Calculated properties

According to r2SCAN on HSE06 geometries, a Fe–In defect pair (FeGa–InGa) in hexagonal gallium mononitride (charge +1, spin 2, about Cs symmetry, nucleus: Ga with 4 N at 1.93 to 1.96 Å, 3.24 Å from the atom with the most spin, mean of 2 alike) (remark: the isotropic part lacks core polarization; in a test radical the isotropic part was over 25% off the all-electron value) has an isotropic hf interaction constant a of ⁶⁹Ga of 12.5 MHz and a b(⁶⁹Ga) (axial hf term, A∥ = a + 2b) of 2.03 MHz.